Computed values

At the TPSS level, a neutral O interstitial in hcp Re (36-atom supercell) shows a density of states within about 0.4 eV of the Fermi energy of 0.791 states/eV per atom. At the rev-vdW-DF2 level, ThRu3B2 (space group P6/mmm) shows a density of states within about 0.4 eV of the Fermi energy of 0.689 states/eV per atom. At the r²SCAN level, NbWS3Te (space group P3m1) (remark: doubtful) shows a density of states within about 0.4 eV of the Fermi energy of 0.461 states/eV per atom. According to r2SCAN+rVV10, Sn₅Ge₃ (space group #215) (remark: doubtful) has a density of states within about 0.4 eV of the Fermi energy of 0.064 states/eV per atom. At the r²SCAN level, a neutral Al vacancy (11-fold site) in Hf₂Al₃ (space group #43) (30-atom supercell) shows a density of states within about 0.4 eV of the Fermi energy of 0.538 states/eV per atom. According to PBE, Al₄AsP₃ (space group #221) has a density of states within about 0.4 eV of the Fermi energy of 0.337 states/eV per atom and an enthalpy of mixing ΔH_mix from the Fm-3m end members AlAs and AlP of 15.95 meV atom⁻¹. At the PBE level, Nb₂FeNiS₂ (space group #6) (remark: doubtful) shows a density of states within about 0.4 eV of the Fermi energy of 0.426 states/eV per atom. According to PBEsol, a neutral Pt vacancy in Ti₂PtNiSi₂ (space group #31) (24-atom supercell) has a density of states within about 0.4 eV of the Fermi energy of 0.587 states/eV per atom. According to LDA, Co replacing Ni (site 2 of 3) in Ni₃PtSi₄ (space group #6) (sublattice concentration 1/12) has a density of states within about 0.4 eV of the Fermi energy of 0.289 states/eV per atom. According to PBE, Ca replacing Sr in SrPtAs (space group #194) (with 25% calcium) (remark: doubtful) has a density of states within about 0.4 eV of the Fermi energy of 0.557 states/eV per atom. At the WC level, In replacing Al in MgAl₂ (space group #141) (+1.5% (001) epitaxial strain, dopant fraction 1/16) shows a density of states within about 0.4 eV of the Fermi energy of 0.406 states/eV per atom. At the PBEsol level, Na₂Re₂AsP (space group #99) (ε_biaxial = +3%, strain plane (001)) shows a density of states within about 0.4 eV of the Fermi energy of 0.582 states/eV per atom. According to optB86b-vdW, P replacing Pb in Ge₂PbC₃ (space group #156) (sublattice concentration 1/4) has a density of states within about 0.4 eV of the Fermi energy of 0.205 states/eV per atom. According to TPSS, B substituting for C in Zr2AlC MAX phase (space group P63/mmc) (1 in 8) has a density of states within about 0.4 eV of the Fermi energy of 0.430 states/eV per atom. At the optB88-vdW level, a neutral C vacancy in Ge₂SiC (space group #156) (36-atom supercell) shows a density of states within about 0.4 eV of the Fermi energy of 0.159 states/eV per atom. At the r²SCAN level, Th₃B₂C₃ (space group #10) shows a density of states within about 0.4 eV of the Fermi energy of 0.347 states/eV per atom. According to r²SCAN, neutral antisite C on the N sublattice (site 3 of 3) in Hf₈C₃N₅ (space group #2) (32-atom supercell) has a density of states within about 0.4 eV of the Fermi energy of 0.262 states/eV per atom. According to LAK, rock-salt ZrC (space group #225) has a density of states within about 0.4 eV of the Fermi energy of 0.126 states/eV per atom. According to WC, Zr₂TiNiSi₄ (space group #6) has a density of states within about 0.4 eV of the Fermi energy of 0.519 states/eV per atom. At the vdW-DF-cx level, MnFe3 (space group P4/mmm) shows a density of states within about 0.4 eV of the Fermi energy of 1.188 states/eV per atom, a spin polarization P close to the Fermi level of 46.97 % and a largest local magnetic moment (spin contribution) of 2.069 μB. According to PBEsol, a neutral Cr vacancy in Cr2GaC MAX phase (space group P63/mmc) (32-atom cell) has a density of states within about 0.4 eV of the Fermi energy of 0.774 states/eV per atom, a spin polarization P close to the Fermi level of 4.36 %, a net μ_spin per cell of 1.585 μB and a largest local magnetic moment (spin contribution) of 0.521 μB. According to PBEsol, neutral antisite Hf on the Ta sublattice (site 2 of 2) in HfTa₂NbC₄ (space group #10) (32-atom supercell) has a density of states within about 0.4 eV of the Fermi energy of 0.296 states/eV per atom. At the PBE+D3(BJ) level, WTaS₂Se₂ (space group #187) (remark: doubtful) shows a density of states within about 0.4 eV of the Fermi energy of 0.386 states/eV per atom. At the PBE level, neutral antisite Nb on the Ta sublattice (3-fold site) in Ta₂NbN₃ (space group #174) (36-atom supercell) shows a density of states within about 0.4 eV of the Fermi energy of 0.124 states/eV per atom. At the PBE level, Ta₂TiVO₈ (space group #8) shows a density of states within about 0.4 eV of the Fermi energy of 0.316 states/eV per atom, a spin polarization P close to the Fermi level of 56.29 % and a largest local magnetic moment (spin contribution) of 2.166 μB. At the PBE level, NbAl₅ (space group #15) shows a density of states within about 0.4 eV of the Fermi energy of 0.292 states/eV per atom. At the PBE level, a neutral O vacancy in Zr₃O (space group #182) (24-atom supercell) shows a density of states within about 0.4 eV of the Fermi energy of 0.756 states/eV per atom. At the r²SCAN level, a neutral Sc vacancy in ScTaFeCo (space group P4mm) (32-atom cell) shows a density of states within about 0.4 eV of the Fermi energy of 0.551 states/eV per atom, a spin polarization P close to the Fermi level of 32.95 %, a net μ_spin per cell of 7.064 μB and a largest local magnetic moment (spin contribution) of 1.236 μB. At the PBEsol level, a neutral Se vacancy (next to 3 Nb) in NbMoSe₄ (space group #187) (24-atom supercell) shows a density of states within about 0.4 eV of the Fermi energy of 0.264 states/eV per atom. At the PBE level, a substitutional Zr dopant in bcc Ta (sublattice concentration 1/32) shows a density of states within about 0.4 eV of the Fermi energy of 1.317 states/eV per atom. At the PBE level, neutral antisite Mo on the Ga sublattice in A15 Mo₃Ga (32-atom supercell) shows a density of states within about 0.4 eV of the Fermi energy of 0.549 states/eV per atom. At the PBE level, a neutral Si vacancy (site 1 of 3) in Ge₄Si₃C (space group #156) (32-atom supercell) shows a density of states within about 0.4 eV of the Fermi energy of 0.151 states/eV per atom.